Simulation summary

Q: What does r²SCAN give for Ru3Ta (space group Pm-3m, #221)?
A: The resistivity rise at 300 K is 0.36 % per K, the resistivity at 77 K is 2.0 μΩ cm, the resistivity of 8nm wire along best of three axes at 300 K is 19 μΩ cm, the current weighted mean free path at 300 K is 5.0 nm, the Drude lifetime at 300 K is 6.0 fs and the electronic thermal conductivity by Wiedemann Franz at 300 K is 57 W/(m K).